Calculated properties

Within DFT-HSE06, the Al-H pair (Al_{Hf}–H_{i}) in m-HfO2 (charge +1, spin 1/2, about C1 symmetry, nucleus: Hf with 7 O at 2.03 to 2.20 Å, 2.2 Å from the atom with the most spin) (remark: a lower, rearranged state exists; the isotropic part lacks core polarization) is found to have a principal ¹⁷⁷Hf hyperfine value (smallest in size) of -14.3 MHz, a principal ¹⁷⁷Hf hyperfine value (middle in size) of -15.5 MHz and a principal ¹⁷⁷Hf hyperfine value (largest in size) of -16.8 MHz.

the aqueous cleavage of the Mo-O bond of MoO2(OH)-OMoO2OH (a cluster model of MoO3) by HCl (3 further explicit waters, etchant at 1 mol/L, its parts already together, an alternative to the lowest path found, direct path with no adduct) was studied in LC-ωPBE-D3(BJ)/SMD//B3LYP-D4 (remark: this method missed its lab check; the metal has fewer neighbors than in many solids, so may react far more easily than its film; the metal may hold too few waters; ωB97M-V's barriers on metals are below measured ones; forms with a further bridge, which can be much lower, were left out), where its Gibbs energy barrier at 25 °C (largest rise from the reactants or any minimum reached first) equals 98.9 kJ/mol.

The reaction Zr-O + H2O → Zr-OH + H-O of one molecule with one Zr-O bond in amorphous Zr2Al2O7 network (one representative site: d(Zr–O) = 2.38 Å, attacked Zr neighbors 7 O, leaving O neighbors 1 Al + 3 Zr, ∠Zr–O–X = 87°, 90°, 129° from this bond) was studied in PBE0-D3(BJ) on r²SCAN+rVV10 geometries (remark: the same calculation in r2SCAN+rVV10 missed its lab check on reaction energies; a learned potential made the glass; other bonds change too; the search is unsure in glasses with a metal; the molecule splits at another bond first; the attacked bond doesn't fully break), where its reaction energy (from the free gas and the empty glass, negative if favourable) equals 1.23 eV.

Within DFT-HSE06, tetragonal ZrO2 in P42/nmc with Y at 3.12% and Sc at 3.12% of the cation sites and O vacancies at 1.56% of the O sites for charge neutrality (fully relaxed Zr30YScO63 supercell, one special quasi-random structure) (remark: not checked against measurements) is found to have a mean optical permittivity of 4.68.

a single aluminum adatom on one pseudomorphic layer of Al on Ru(0001) was studied in transition-state theory on RPBE with r²SCAN+rVV10's prefactor (remark: not checked against measurements; the added element's arrangement is assumed), where its rate per path of hopping in the easiest direction (25 °C) equals 2.4e+09 s⁻¹, its rate per path of hopping in the easiest direction (100 °C) equals 1.2e+10 s⁻¹, its rate per path of hopping in the easiest direction (250 °C) equals 7.4e+10 s⁻¹ and its rate per path of hopping in the easiest direction (400 °C) equals 2e+11 s⁻¹.

Within harmonic transition-state theory on optB88-vdW//rev-vdW-DF2, the surface reaction CNH2_ads → CNH_ads + H_ads on single-crystal Mo(110) (remark: the same calculation in rev-vdW-DF2 missed its lab check on barriers) is found to have a log10 of the forward rate constant in s⁻¹ (200 °C) of 2.7, a log10 of the forward rate constant in s⁻¹ (300 °C) of 4.5, a log10 of the forward rate constant in s⁻¹ (400 °C) of 5.8 and a log10 of the backward rate constant in s⁻¹ (300 °C, per site at unit coverages) of -2.2.

The band of the antisymmetric deformation of CH3 bonded to C (mixed with the antisymmetric deformation of CH3 bonded to N; scissor of CH2 bonded to C and N; 10 modes per cell) at the reacting site after the step Hf(NEtMe)4 → Hf(NEtMe)3* + NEtMe* on clean β-Si3N4(0001) surface (computational cell 1.5 nm² in area) was studied in DFT-PBEsol (remark: not checked against measurements; the product may have lower forms), where its infrared intensity (per cell, field normal to the surface) equals 33 km/mol.

Within rev-vdW-DF2//r²SCAN+rVV10, the etch step (*Ge)2(*GeH)SiH + H(g) → (*Ge)2SiH2 + *GeH• (H• breaking the Si-Ge dimer bond, from the Si side) on H-terminated Si0.5Ge0.5(100)-(2×1) surface with one H per dimer atom (Si site with initial d(Si–H) = 1.49 Å and d(Si–Ge) = 2.38, 2.39, 2.44 Å, 1.22 nm² supercell) (remark: not checked against measurements; one random arrangement of the alloy) is found to have a reaction energy (from the separated reactants to the product) of -1.53 eV.

The initial uptake of AsH3 with no inhibitor on bare Si(100), with buckled dimers (p(2×2)) versus methylated amorphous SiO2 (a model of SiOCH), with 2.8 Si-CH3 and 1.4 OH per nm² (precursor at 10 Pa) was studied in transition-state theory on r²SCAN+rVV10 (no better than guessing on published processes) (remark: this method missed its lab check on sticking probabilities; first steps on ideal surfaces, not a film's selectivity; one patch of a glass that a learned potential made; the limits are for a further step that takes 1 s or no time; the slab may have a lower form; this approach missed its lab check on selectivity), where its lower limit of log10 of the uptake rate on bare Si over that on SiOCH (600 °C) equals 13.8 and its upper limit of log10 of the uptake rate on bare Si over that on SiOCH (600 °C) equals 16.3.

A Ga atom (bonded to 5 O; 3.95 Å from the defect) at an O vacancy (charge +2; the missing O was bonded to 1 In, 1 Ga and 1 Zn; nearest metals Zn at 2.3 Å, Zn at 2.8 Å, Ga at 3.0 Å, Ga at 3.0 Å and In at 3.2 Å) in a-InGaZnO4 (cooling rate 3 K/ps) was studied in HSE06 on r²SCAN geometries (remark: such values missed their lab check; a learned potential made the glass), where its quadrupole coupling C_Q of ⁷¹Ga equals -12.4 MHz.

Within DFT-HSE06, defect complex of an oxygen vacancy and an added sulfur atom near the a-Al2O3/a-InGaZnO4 heterointerface (5.1 Å deep in a-Al2O3, measured from interface 1) (remark: one site in one model) is found to have a net spin moment (charge state +1) of 1 μB, a length of the S atom's shortest bond, to Al (charge state +1) of 2.237 Å, an intrinsic atomic orbital (IAO) charge of the S atom (charge state +1) of -0.15 e and a largest Hirshfeld spin of one atom, on S (charge state +1) of 0.42 μB.

Within ωB97M-V//ωB97X-D3(BJ), the gas-phase ion-pair formation e⁻ + NEtMe → CH3CH2NCH2⁺ + H⁻ + e⁻ (parent molecule: ethylmethylaminyl radical) (remark: not checked against measurements) is found to have a thermochemical threshold energy at 0 K of 9.55 eV.

Within DFT-r2SCAN, polar Pca2₁ ZrO2 with cation-site fractions of 3.12% Sc and 3.12% V (fully relaxed Zr30ScVO64 supercell, one special quasi-random structure) (remark: not checked against measurements) is found to have a mean optical permittivity of 5.11.

Within rev-vdW-DF2//r²SCAN+rVV10, the reaction H(surface) + 1/2 F2(g) → F(surface) + 1/2 H2(g) on Si(111), with one H on each top Si atom, after replacing 2.6 H per nm² by F (1.15 nm² cell) (remark: r2SCAN+rVV10 missed its lab check on metals) is found to have a mean reaction energy (from zero up to this coverage) of -3.69 eV.

Within PBE0-D3(BJ)//ωB97X-D3(BJ), gaseous RuF5 (name: ruthenium pentafluoride) (remark: not checked against measurements) is found to have a vertical ionization energy of 12.85 eV, an adiabatic ionization energy of 12.14 eV and a vertical electron affinity of 3.90 eV.

gaseous CoCp2 (name: bis(cyclopentadienyl)cobalt) was studied in PBE0-D3(BJ)//ωB97X-D3(BJ) (remark: a ground state's spin is unsure), where its electronic energy of the quartet relative to the doublet equals 0.15 eV.

Within r²SCAN-D4//ωB97X-D3(BJ), gaseous SiH2Br (name: bromosilyl radical) is found to have an adiabatic ionization energy of 7.95 eV.

the gas-phase protolysis Ru(EtCp)2 + HCOOH → Ru(EtCp)(HCOO) + EtCpH (EtCpH: 1-ethylcyclopentadiene) was studied in PW6B95-D3(BJ)//ωB97X-D3(BJ) (remark: the same calculation in ωB97M-V missed its lab check on transition metals' reaction enthalpies), where its reaction enthalpy at 298 K equals 197.6 kJ/mol.

The B-N pair (B_{Si}–N_{O}) in α-quartz SiO2 (charge +1, spin 1/2, about C1 symmetry, nucleus: O with 1 B at 1.32 Å and 1 Si at 1.65 Å, 2.4 Å from the atom with the most spin) was studied in DD-PBE0 on HSE06 geometries, where its isotropic ¹⁷O hyperfine coupling a equals -8.65 MHz, its axial ¹⁷O hyperfine coupling b (A∥ = a + 2b) equals -1.76 MHz, its quadrupole coupling eQVzz/h of ¹⁷O equals -5.34 MHz and its net spin on the atom (in its Voronoi cell) equals 0.009 electrons.

Within DFT-r2SCAN, Cr on Nb's site in ferroelectric LiNbO3 (space group R3c) is found to have a unpaired electrons (charge +1) of 0.0, a unpaired electrons (charge 0) of 1, a unpaired electrons (charge -1) of 2, a unpaired electrons (charge -2) of 3, a local moment on the Cr atom (charge 0, in its PAW sphere) of 0.99 μB and a local moment on the Cr atom (charge -1, in its PAW sphere) of 1.83 μB.

gaseous ReOF5⁺ (doublet, cation of: pentafluorooxorhenium) was studied in ωB97X-D3(BJ), where its zero-point energy equals 0.414 eV, its lowest harmonic wavenumber equals 98 cm-1 and its highest harmonic wavenumber equals 1197 cm-1.

gaseous RuMeCl (name: chloro(methyl)ruthenium) was studied in ωB97M-V//ωB97X-D3(BJ) (remark: not checked against measurements; a ground state's spin is unsure), where its vertical ionization energy equals 9.08 eV, its adiabatic ionization energy equals 8.18 eV, its vertical electron affinity equals 2.07 eV and its adiabatic electron affinity equals 2.20 eV.

Within PBEsol on r²SCAN geometries, Ir_i in a-SiN:H ([H] = 20 at.%) (Fermi energy at midgap) (remark: not checked against measurements; the glass is a bond-switching model; no lower charge was tried; this method may prefer other sites) is found to have a most stable charge state of -1 e.

Within PBE0-D3(BJ)/SMD//B3LYP-D4, the aqueous reaction Si(OH)(CH3)2(OSiH3) + HF → SiF(OH)(CH3)2 + SiH3(OH) (undissociated molecules at 1 mol/L in pure water, no explicit solvent) (remark: checked against only a few measurements; the continuum hydrates HF too weakly) is found to have a Gibbs energy of reaction at 25 °C of -33.6 kJ/mol.

single Co atom on free-standing ML h-BN with an N-rich 5-7 tilt grain boundary (N-N bonds, misorientation 21.8°) (at the site where it settles coming from above) was studied in r²SCAN+rVV10 (remark: this method missed its lab check), where its height above the sheet's mid-plane equals 1.82 Å.

Within PBE0-D3(BJ)//ωB97X-D3(BJ), the precursor complex for gas-phase conversion of HfI4 and Si(OH)(OSiH3)3 into Hf(OH)I3 and SiI(OSiH3)3 (singlet; second reactant: a molecular model of a lone silanol; surface modeled: silica) (remark: not checked against measurements) is found to have an enthalpy at 298 K relative to the separated reactants of -78.7 kJ/mol.

the second transition state in the aqueous cleavage of the B-O bond of [B(OH)3-OSiH3]⁻ (a cluster model of borosilicate glass) by HF with H3O⁺ (3 further explicit waters, etchant at 1 mol/L, its parts already together, dissociative path; at this point: B-F forms and H transfer) was studied in B3LYP-D4/C-PCM, where its B-O distance (bond to the leaving group) equals 3.524 Å, its magnitude of the imaginary frequency equals 324 cm-1, its B-F distance (forming bond) equals 1.934 Å and its angle between the forming bond and the bond to the leaving group equals 63 degrees.

Within scalar-relativistic r²SCAN, an isolated pair of neutral Zn and Y atoms (lowest electronic state found, spin-unrestricted) is found to have an expectation value of S² (0.25 Å apart) of 3.75, an expectation value of S² (0.3 Å apart) of 0.75, an expectation value of S² (0.35 Å apart) of 0.75, an expectation value of S² (0.4 Å apart) of 0.75, an expectation value of S² (0.45 Å apart) of 0.76 and an expectation value of S² (0.5 Å apart) of 0.76.

An O atom (bonded to 1 Nb at 2.04 Å and 3 Mo at 2.09 to 2.16 Å; bonded to the added Nb; 1.3 Å outside the electrode's outer plane) at Nb on Al's site (2.1 Å into the amorphous Al2O3 from the electrode's outer plane) in a stack of a-Al2O3 between two Mo(110) contacts (6.2 extra O/nm²) was studied in LAK ΔSCF on r²SCAN geometries (remark: atoms' shifts narrowly missed their lab check; one small model of the interface; the stack has a lower, rebuilt form), where its core-level O 1s binding-energy shift (relative to the same atom without the defect) equals 0.19 eV.

Within r²SCAN-D4//ωB97X-D3(BJ), dissociative electron capture by gaseous IrH(PF3) to give Ir(PF3)⁻ and atomic hydrogen (remark: not checked against measurements; a ground state's spin is unsure) is found to have a thermochemical threshold energy at 0 K of 1.57 eV.

Within DFT-r2SCAN, B solute atom in the Σ9 (221)/[1-10] symmetric tilt GB of face-centred cubic Cu (one impurity atom per 0.77 nm²) (remark: only its sign was checked against measurements) is found to have a Rice-Wang change in the work of separation per solute atom (negative if embrittling) (solute at its most stable site on either fracture surface) of 0.69 eV and a change in the work of separation per area (solute at its most stable site on either fracture surface) of 0.14 J/m².

Within RPBE//rev-vdW-DF2, CH3CCHC adsorbed on Co/Si-terminated CoSi2(110) (remark: the same calculation in rev-vdW-DF2 missed its lab check) is found to have a formation energy (against CH4(g) and H2(g)) of 5.49 eV.